At the GGA-PBE level, PbBaAsI [Pmm2] shows a lattice constant a of 4.508 Å, a lattice constant b of 5.451 Å, a lattice constant c of 8.354 Å, a density of 4.419 g/cm³ and a mean distance to the nearest neighbour of 3.060 Å.